First-principles data

1. HfTaNbC3 (I4mm), neutral Ta-on-Hf antisite, 30-atom cell: r²SCAN density of states N(E) averaged over approximately EF ± 0.4 eV 0.306 states/eV per atom